aluminum (111) surface with a quarter of its top-layer atoms replaced by silver / r2SCAN+rVV10 (remark: the added element's arrangement is assumed) / work function Φ: 4.12 eV
hydroxyl-terminated monoclinic HfO2(-111) with 2.3 terminal and 2.3 bridged OH per nm², band of the O-H stretch of hydrogen-bonded OH bonded to two Hf (the higher in wavenumber of 2 such; one mode per cell) at the reacting site before the step O-H* + O-MoO2Cl* → (O)2MoO2* + HCl (earlier: MoO2Cl2 binds at O-H and loses Cl as HCl), slab model with a cell area of 1.3 nm² / rev-vdW-DF2 (remark: such values missed their lab check in r2SCAN+rVV10; other bonds also changed, which the equation doesn't show) / harmonic wavenumber: 3524 cm-1
V (No. 229), bound vacancy–fluorine pair, equilibrium vacancies, 1 bar F2, compound formation excluded / DFT (r2SCAN) (remark: not checked against measurements; run without spin, though r2SCAN would give the crystal moments; beyond the dilute limit, so only a formal value) / log10 of the equilibrium concentration of dissolved F in atoms per host atom at 100 °C: 12.2 / log10 of the equilibrium concentration of dissolved F in atoms per host atom at 400 °C: 5.2 / log10 of the equilibrium concentration of dissolved F in atoms per host atom at 800 °C: 2.0
reaction SiH2I2* → SiHI2* + H* on Si-terminated tetragonal MoSi2(112) precovered with 3.6 (Cp) per nm², periodic surface cell of 1.65 square nanometres / r2SCAN+rVV10//rev-vdW-DF2 (remark: not checked against measurements; the layer rearranges into a higher form than its reference, and a lower one may exist; the search may have missed a lower arrangement of the layer) / energy change of the surface reaction, each species adsorbed on its own: 0.11 eV
reaction SiH2I2* → SiH2I* + I* on Si-terminated PtSi(011) (axes b < a < c) precovered with 6.3 I per nm², periodic surface cell of 1.58 square nanometres / rev-vdW-DF2 (remark: this method missed its lab check on clean surfaces' barriers; the barrier may be too high, as the path starts above the reactants' lowest state; the layer rearranges into a higher form than its reference, and a lower one may exist) / E_TS − E(gas-phase reactant): 1.17 eV
Al on Zn's site with added H near the interface of amorphous Al2O3 on ZnO(11-20), depth in ZnO = 2.3 Å, relative to interface 1 / hybrid DFT (HSE06) (remark: one site in one model; not checked against measurements) / energy released on binding a free H atom when E_F lies at the top of the ZnO valence band: 4.34 eV / energy released on binding a free H atom with the Fermi level in the middle of the ZnO band gap: 3.08 eV / energy gain on capture of a neutral H atom from vacuum (Fermi level at the ZnO conduction-band minimum, positive if exothermic): 1.82 eV
MgZnSe2 (P-4m2), Ti on Zn's site, an ordered alloy / r2SCAN+rVV10 / Q_Bader(Ti), q = +2: 1.74 e / Q_Bader(Ti), q = +1: 1.60 e / Q_Bader(Ti), q = 0: 1.35 e
Mo (No. 229), solute element Pb at the (110)-oriented free surface, one Pb solute per 8.1 Å of ledge, unreconstructed vicinal (5 4 -1) face with ledges along [1-11] and terraces 11.5 Å across, energy zero taken as Pb embedded mid-terrace in the top layer, replacing one Mo / r2SCAN+rVV10 on rescaled PBEsol geometries (remark: not checked against measurements; the guest largely left this site as it relaxed) / E_site (solute replacing top-layer Mo at the step foot): 1.58 eV
zinc-blende BN, Be incorporated on the B sublattice complexed with C incorporated on the B sublattice, charge 0, Cs symmetry, atom: the defect's Be, with 4 N as neighbours / DFT (r2SCAN) / largest principal self-force constant with all other atoms frozen: 24.5 eV/Å² / middle eigenvalue of the on-site force-constant matrix with all other atoms held fixed: 23.9 eV/Å² / lowest eigenvalue of the single-atom Hessian (all other atoms frozen): 21.2 eV/Å²
Al4Sb3As (No. 215), Sn incorporated on the As sublattice, ordered alloy, chemical potentials referenced to the elemental phases / hybrid DFT (HSE06) (remark: not checked against measurements) / defect formation energy with E_F halfway between the VBM and CBM: 1.72 eV / favored charge state for the Fermi level at the gap center: -1 e / E_form at the VBM (q = 0): 2.14 eV / E_form at the VBM (q = -1): 2.43 eV
clean (110) facet of GaAs, etch step *GaBr + HBr(g) → *GaBr-Br + H (on 1 As), where Br is shared with Ga (HBr splitting its H-Br bond; once the site has reacted with 1 HBr), lateral cell size: 1.35 nm² / r2SCAN+rVV10 (remark: its k-points omit Γ, so the gap may be too wide; the molecule first splits at other atoms; the saddle covers only a later part of the step) / theoretical thin-slab bandgap (transition state, surface states included): 1.66 eV
4H-SiC (No. 186), As incorporated on the Si sublattice complexed with Cl incorporated on the C sublattice, on the hexagonal C and hexagonal Si sites, net moment 1 μB at charge +1 and 0 μB at charge 0 / HISS (remark: depends on the cell's size; from an extrapolated curve; such barriers missed their lab check, and real ones can be far lower) / classical thermal barrier for hole capture from the 1D configuration-coordinate model, starting charge state 0: 2.39 eV
O-site N near the a-Al2O3/a-In3GaZn2O8 interface, interface 1, depth 6.9 Å into a-In3GaZn2O8, CN(Ga) = 1, CN(In) = 1, CN(Zn) = 2 / hybrid DFT (HSE06) (remark: one site in one model; a metastable level; this method missed its lab check) / (0/-1) charge transition level above the a-In3GaZn2O8 VBM: 1.02 eV / E_c − E(0/-1), amorphous In3GaZn2O8: 1.25 eV / (0/-1) charge transition level above the a-Al2O3 VBM: 0.89 eV / E_c − E(0/-1), amorphous Al2O3: 4.54 eV
HfSi2 (Cmcm), free-standing 1.09 nm thick (001) film, 6 atomic layers, 300 K, current along [1-10] / PBEsol on rescaled r2SCAN geometries (remark: not checked against measurements) / conductance per unit width in the ballistic limit (Fermi energy shifted by -0.2 eV): 5.12 G₀/nm / conductance per unit width in the ballistic limit (Fermi energy shifted by -0.1 eV): 4.53 G₀/nm / conductance per unit width in the ballistic limit (Fermi energy shifted by +0.1 eV): 4.05 G₀/nm / conductance per unit width in the ballistic limit (Fermi energy shifted by +0.2 eV): 3.48 G₀/nm
HfZrO4 (No. 7), Mg incorporated on the Hf sublattice complexed with H at an interstitial site, total magnetization (μB): 1 for q = -2, 0 for q = -3 / hybrid DFT (HSE06) (remark: one charge is never the lowest (negative U); the pair isn't bound at some charges; such energies were too low in their lab check) / vertical optical ionization energy, electron to the conduction band, initial charge state -3: 4.68 eV
gaseous Rh(OH)2F4 / r2SCAN-D4//ωB97X-D3(BJ) (remark: the doublet is spin-contaminated, so the true gap may be twice this) / doublet–quartet gap, E_doublet − E_quartet: 44.9 kJ/mol